{"compound": "La₃PdSn₃Ge₂ (lanthanum palladium tin germanide)", "space_group": "P6̄2m", "method": "PBEsol", "lowest optical phonon frequency at Γ (imaginary shown as negative) [cm^-1]": -33.57}
{"compound": "MoGeO₄", "space_group": "I4₁md", "method": "PET-OMat-S (machine-learned potential)", "lowest optical phonon frequency at Γ (imaginary shown as negative) [cm^-1]": 159.3}
{"compound": "intermetallic CoCuIn₃", "space_group": "P3m1", "method": "SevenNet-0 (machine-learned potential)", "lowest optical phonon frequency at Γ (imaginary shown as negative) [cm^-1]": 73.23}
{"compound": "La₂SeF₂Cl₂", "space_group": "R3̄m", "method": "vdW-DF2", "lowest optical phonon frequency at Γ (imaginary shown as negative) [cm^-1]": 51.99}
{"compound": "intermetallic ZrAu₂Al₂", "space_group": "P4/nmm", "method": "PBEsol", "lowest optical phonon frequency at Γ (imaginary shown as negative) [cm^-1]": 45.49}
{"compound": "AgZn₂GaS₄ (silver zinc gallium sulfide)", "space_group": "I4̄2m", "method": "PET-MAD-S 1.6 (machine-learned potential)", "lowest optical phonon frequency at Γ (imaginary shown as negative) [cm^-1]": 57.99}
{"compound": "NaSnF₂Cl", "space_group": "P2₁/m", "method": "PET-MAD-S 1.6 (machine-learned potential)", "lowest optical phonon frequency at Γ (imaginary shown as negative) [cm^-1]": 34.85}
{"compound": "SnGeTe3", "space_group": "Ima2", "method": "MACE-MPA-0 (machine-learned potential)", "remark": "doubtful: it relaxed to a cell whose proportions differ from the given one's by over 8%", "lowest optical phonon frequency at Γ (imaginary shown as negative) [cm^-1]": -26.32}